First-principles data

alpha-Al2O3 (R-3c), Ge on Al's site next to Si on Al's site, charge +1, spin 1/2, about C1 symmetry, nucleus: Al with 6 O at 1.84 to 2.00 Å, 3.43 Å from the atom with the most spin
functional: r²SCAN on HSE06 geometries
remark: this charge is never the stable one; the isotropic part lacks core polarization
a_iso(²⁷Al): 7.55 MHz
²⁷Al anisotropic hyperfine constant b (A∥ = a + 2b): 0.94 MHz

AlN, vacancy-Sc pair (V_N–Sc_Al), charge -2, spin 1/2, about C1 symmetry, nucleus: Al with 3 N at 1.95 to 1.98 Å, 2.77 Å from the atom with the most spin
functional: HSE
remark: the isotropic part lacks core polarization
a_iso(²⁷Al): 331 MHz
²⁷Al anisotropic hyperfine constant b (A∥ = a + 2b): 18.3 MHz